compound, symmetry, system, functional, remark, result
AcBr2I, Cmcm, +1% uniaxial strain along [010], PBE0, -, calculated band gap Eg 4.5 eV
Na3AsS4, Pmn21, -, DFT (r2SCAN), doubtful, directionally averaged hole effective mass (harmonic mean) 2.634 m₀